DFT results

According to RPBE//rev-vdW-DF2, the reaction AlHCl* → AlCl* + H* on Ir(111) (remark: this method puts whole depositions too far uphill; a bond is so stretched that an adsorbate may be little more than its pieces) has a ΔrE for separately adsorbed species of 0.09 eV.